aqueous oxidation of the Si-As bond of SiH2(OH)-AsH2 (a cluster model of arsenic-doped silicon) by H2O2 with HCl, stepwise oxidation, alternative to the lowest path found, 3 added explicit waters, 1 M preassembled etchant
functional: ωB97M-V/C-PCM//B3LYP-D4
remark: this method missed its lab check
Gibbs free energy barrier at 25 °C (largest rise from the reactants or any preceding minimum): 87.4 kJ/mol

hydrogen-covered silicon (001)-2×1 surface containing rebonded SB steps, reaction SiH3(g) + H* → SiH4(g) (abstraction by a radical) at a surface Si atom that is rebonded to a step, 4.73 nm² supercell
functional: transition-state theory on HSE06-D3(BJ)//r2SCAN+rVV10 with a ωB97M-V cluster correction
remark: r2SCAN+rVV10 missed its lab check on barriers; a barrierless path may exist
log10 of the rate in s⁻¹ per unoccupied site for gas-phase reactant at 1 Torr crossing the barrier at 400 °C: 4.5
log10 of the rate in s⁻¹ per unoccupied site for gas-phase reactant at 1 Torr crossing the barrier at 600 °C: 4.6
log10 of the rate in s⁻¹ per unoccupied site for gas-phase reactant at 1 Torr crossing the barrier at 800 °C: 4.6
log10 of the rate in s⁻¹ per unoccupied site for gas-phase reactant at 1 Torr crossing the barrier at 1000 °C: 4.7

Ru(0001), with a quarter layer of O in hcp hollows (2×2), surface O atom (bonded to 3 Ru, and to Ga of the adsorbate; 0.1 Å above the adsorbate-free surface's top heavy atom) beside intact adsorbed GaCl3, coverage 0.99 per nm²
functional: PBEsol ΔSCF on r2SCAN+rVV10 geometries
remark: its lab check passed, but had no case like this; at best metastable, as a reacted form is lower
O 1s binding energy (referenced to the Fermi level, calibrated to one measured line): 531.06 eV

gaseous P(CF3)3, name: tris(trifluoromethyl)phosphine
functional: G0W0@ωB97X-D3(BJ)//ωB97X-D3(BJ)
remark: not checked against measurements
ionization energy of occupied level 8, counted from the highest, degenerate levels grouped: 20.2 eV
ionization energy of occupied level 9, counted from the highest, degenerate levels grouped: 20.9 eV
ionization energy of occupied level 10, counted from the highest, degenerate levels grouped: 21.1 eV
ionization energy of occupied level 11, counted from the highest, degenerate levels grouped: 22.7 eV
ionization energy of occupied level 12, counted from the highest, degenerate levels grouped: 24.2 eV
ionization energy of occupied level 13, counted from the highest, degenerate levels grouped: 25.4 eV

(0001) surface of β-Si₃N₄ terminated by NH₂ (6.0 nm⁻²) and NH (6.0 nm⁻²), etch step (*N)ZrF3 + HF(g) → *NH + ZrF4(g) (HF breaking the last Zr-N back bond; once the site has reacted with 2 HF; Zr in place of the reacting Si atom; the site also has a dative bond to *NH2), cell area 1.50 nm²
functional: rev-vdW-DF2//r2SCAN+rVV10
remark: r2SCAN+rVV10 missed its lab check on barriers
activation energy from the adsorbed state: 1.11 eV

transfer of one hydrogen atom from CH₃CH₂I* to the surface, leaving CH₂CH₂I*, on Mo(110) initially covered with 2.3 Cp rings/nm², supercell area of 1.75 nm²
functional: harmonic transition-state theory on rev-vdW-DF2
remark: this method missed its lab check on clean surfaces' barriers; any barrier to entering the layer is left out; the saddle is mainly another motion than the bond's breaking; further bonds break past the saddle
log10 of the reactive sticking coefficient at 300 °C, neglecting site blocking by the layer: 0.0

hydroxylated hexagonal La₂O₃(0001) (10.0 OH/nm²), C atom (in C2H5Al; bonded to 2 H, C and Al) of the adsorbed product of the step O-H* + O-AlEt2* → (O)2AlEt* + C2H6 (earlier: AlEt3 monomer binds at O-H and loses Et as C2H6), at a coverage of 0.83/nm²
functional: HSE06 ΔSCF on r2SCAN+rVV10 geometries
remark: its lab check passed, but had no case like this; one of several forms of this termination; the surface is metastable, as it has a lower form; the product may have lower forms; a little less sure, as it converged slowly
C 1s binding energy (referenced to the vacuum level of the adsorbate-free surface, calibrated to one measured line): 287.33 eV

amorphous InGaZnO_x (In/Ga/Zn molar ratio 3/2/1), Zn atom (bonded to 5 O; 3.95 Å from the defect) at an O vacancy with one H 6.8 Å away (charge +1; as H on metal; the missing O was bonded to 2 In, 1 Ga and 1 Zn; the metals nearest to the vacant site are Zn at 1.9 Å, In at 1.9 Å, Ga at 2.3 Å, In at 2.5 Å and In at 3.4 Å)
functional: LAK on r2SCAN geometries
remark: such values missed their lab check; a learned potential made the glass; includes a lasting rearrangement of the glass
C_Q (e²qQ/h) of ⁶⁷Zn: -25.0 MHz

shorted metal-ferroelectric-metal structure of Pca2_1 Hf₀.₅Zr₀.₅O₂(001) with O-terminated IrO₂(100) as top and bottom electrodes, 8 cation planes thick, ordered alloy, rutile IrO2 strained to fit the film, abrupt single-domain model, polarization counted from cubic fluorite, with 1/2 O removed for each outermost cation at its top interface
functional: r2SCAN+rVV10
remark: not checked against measurements; an electrode reconstructed; such voltages were far off in lab checks, mostly with the wrong sign
internal bias voltage at zero displacement field (top minus bottom electron barrier height): -0.78 V

Al(iPr-amd)(C2H5)2 adsorbed on Al/Cu-terminated η2-CuAl(001) (axes b < c < a), iPr-amd: N,N'-diisopropylacetamidinate
functional: detailed balance with unit sticking on r2SCAN+rVV10//rev-vdW-DF2
remark: the same calculation in rev-vdW-DF2 missed its lab check on binding energies; some starts fell apart, so it may be short-lived
log10 k_des (s⁻¹) at 200 °C: 9.0
log10 k_des (s⁻¹) at 300 °C: 11.4
log10 k_des (s⁻¹) at 400 °C: 13.0

amorphous Ga-Zn oxide (Ga:Zn = 5:1), Ga atom (with a share of the trapped electrons; neighbours O at 1.86, 1.91 and 1.92 Å; nearest metal Ga at 2.49 Å; 1.53 Å from the defect) at an O vacancy (charge 0; the missing O was bonded to 3 Ga; nearest metals Ga at 1.5 Å, Ga at 1.5 Å, Ga at 2.4 Å, Ga at 2.9 Å and Ga at 3.3 Å)
functional: r2SCAN ΔSCF
remark: not checked against measurements; a learned potential made the glass
EB(Ga 2p) − ⟨EB(Ga 2p, defect-free film)⟩: -0.94 eV

amorphous InGaZnO4 (cooled at 3 K/ps), O atom (bonded to 1 In, 1 Ga and 1 Zn; 3.24 Å from the defect) at an O vacancy holding one H (charge +1; as H on metal; the missing O was bonded to 1 In, 1 Ga and 1 Zn; nearest metals Ga at 1.9 Å, Zn at 1.9 Å, In at 2.2 Å, Ga at 3.5 Å and Ga at 3.5 Å)
functional: r2SCAN
remark: such values missed their lab check; a learned potential made the glass
¹⁷O quadrupole coupling constant (C_Q): 3.64 MHz
EFG tensor asymmetry: 0.36

the aqueous oxidation of the Si-H bond of Si(SiH3)3-H (a cluster model of silicon) by HO2⁻, 1 further explicit water, etchant at 1 mol/L, multistep oxidation
functional: ωB97M-V/SMD//B3LYP-D4
remark: this method missed its lab check; probably too high, as this functional overestimates saddles with a long O-O bond; with so few waters the barrier may be far off
Gibbs free energy barrier at 25 °C (largest rise from the reactants or any preceding minimum): 85.7 kJ/mol
log10 of the Eyring rate constant per bond (s⁻¹) at 25 °C and 1 M etchant: -2.2
log k2 (Eyring, per bond, k2 in M⁻¹ s⁻¹, 25 °C, infinite dilution): -2.2

MoO₂Cl₂* → MoO₂Cl* + Cl* on H-precovered, Si-terminated Mo₃Si(110) (14.8 H/nm²), supercell area of 1.35 nm²
functional: harmonic transition-state theory on r2SCAN+rVV10//rev-vdW-DF2
remark: the same calculation in rev-vdW-DF2 missed its lab check on clean surfaces' barriers; the layer rearranges into a higher form than its reference, and a lower one may exist; may be too fast, as any rise to the separated fragments isn't counted
log10 of the reactive sticking coefficient at 300 °C, neglecting site blocking by the layer: 0.0

gaseous Zr(OtBu)2, name: bis(tert-butoxo)zirconium
functional: binary-encounter-Bethe (BEB) theory on Hartree-Fock orbitals with an ωB97M-V threshold
remark: not checked against measurements; spin-contaminated
kiz (Maxwellian, Te = 2 eV): 3.3e-15 m³/s
kiz (Maxwellian, Te = 3 eV): 1.3e-14 m³/s
kiz (Maxwellian, Te = 5 eV): 5.2e-14 m³/s

CH2CNCCH adsorbed on Co/Si-terminated CoSi2(110)
functional: detailed balance with unit sticking on r2SCAN+rVV10//rev-vdW-DF2
remark: the same calculation in rev-vdW-DF2 missed its lab check on binding energies
log10 k_des (s⁻¹) at 200 °C: -28.1
log10 k_des (s⁻¹) at 300 °C: -19.5
log10 k_des (s⁻¹) at 400 °C: -13.6